1. C24H32N4O6 (P-1): r2SCAN+rVV10 computed band-gap energy 3.08 eV
2. GdCoTeO6 (P-31c): r2SCAN+U ΔE_f -2.04 eV atom⁻¹
3. DyMn2O5 (Pbam): r2SCAN+U electron m* (∥ c) 1.8 mₑ, electron m* (∥ b) 21 mₑ, m_e*[100] 27 mₑ
4. CaLaCu10 (Pmmm): r2SCAN Im ε_inter at ħω = 0.5 eV 116, Im ε_inter at ħω = 0.75 eV 58, Im ε_inter at ħω = 1 eV 35, Im ε_inter at ħω = 1.25 eV 21, Im ε_inter at ħω = 1.5 eV 13, Im ε_inter at ħω = 2 eV 9.4
5. CaYIn6 (P4/mmm): r2SCAN d_NN(Ca–In) 3.28 angstrom, nearest-neighbour spacing d(In–In) 3.28 angstrom, d_NN(Y–In) 3.28 angstrom
6. BiCu2Te2 (P6_3/mmc): r2SCAN+rVV10 reflectance at 450 nm 63 %, reflectance at 550 nm 59 %, reflectance at 633 nm 59 %, reflectance at 650 nm 59 %
7. TlSrTiBr6 (Cc): r2SCAN+U+rVV10 mean Tl Bader volume 30.7 Å³, mean Sr Bader volume 21.1 Å³, mean Ti Bader volume 10.4 Å³, mean Br Bader volume 35.3 Å³
8. Y2Ag3 (I4/mmm): r2SCAN wavelength of the dip in reflectivity 440 nm, reflectance at the dip minimum 40 %
9. Y5NS5 (C2/m): r2SCAN Im ε_inter at ħω = 3 eV 1.0, Im ε_inter at ħω = 5 eV 6.0
10. Zr3NiRh2Zn3 (P-62m): r2SCAN CIE L* 81, a* value -3, yellowness (b*) 2, chroma in the CIE L*a*b* colour space 4
11. ScFe4Ga4Al4 (I4/mmm): r2SCAN incompressibility 106 GPa
12. Ba2V2O5 (P4/mmm): r2SCAN+U volume-normalized absorption cross section of a small nanosphere in water (400–700 nm) 4.1 μm²/μm³, volume-normalized absorption cross section of a small nanosphere in water (700–1350 nm) 5.4 μm²/μm³
13. TaNiPtCu (I-4m2): r2SCAN average Bader charge of Ta 1.52 e, average Bader charge of Ni -0.21 e, average Bader charge of Pt -1.21 e, average Bader charge of Cu -0.10 e
14. Rb2NaCoF6 (Immm): r2SCAN+U electric field gradient V_zz at Rb -0.59 ×10²¹ V/m², η_Q(Rb) 0.66, magnitude of C_Q(Rb) 1.92 MHz, highest Rb NQR frequency 1.02 MHz, electric field gradient V_zz at Na -0.149 ×10²¹ V/m², η_Q(Na) 0.29
15. C12H14N2O3 (P-1): r2SCAN+rVV10 elastic constant C11 18.8 GPa, elastic constant C12 13.3 GPa, elastic constant C13 12.7 GPa, elastic constant C22 27.7 GPa, elastic constant C23 7.6 GPa, elastic constant C33 19.1 GPa
16. ZrVSi2O7 (C2): r2SCAN+U m_e* at 12° from c 2.3 mₑ, electron mass in a direction 12° away from the perpendicular to the b–c plane 3.9 mₑ, electron m* (∥ b) 6.0 mₑ